Computed values

Formula  Case  Method  Remark  Result
vacancy-compensated Sr-doped Pca2₁ HfO2, Sr on 3.12% of cation sites and vacancies on 1.56% of O sites  film orientation (111), biaxial strain +1%, alloy model: one Hf31SrO63 SQS, domain state: single, tensor axes: 1 = long axis, 3 = P direction from the fluorite reference  r2SCAN+rVV10  not checked against measurements  elastic stiffness C11 357 GPa; elastic stiffness C22 383 GPa; elastic stiffness C33 382 GPa; elastic stiffness C23 121 GPa; elastic stiffness C13 103 GPa; elastic stiffness C12 133 GPa
w-GaN:Dy with Dy at 8.33% of cation sites  σ = 0, monodomain, single SQS configuration, Ga44Dy4N48  LDA  not checked against measurements  elastic stiffness C11 324 GPa; elastic stiffness C12 138 GPa; elastic stiffness C13 113 GPa; elastic stiffness C33 338 GPa; elastic stiffness C44 85 GPa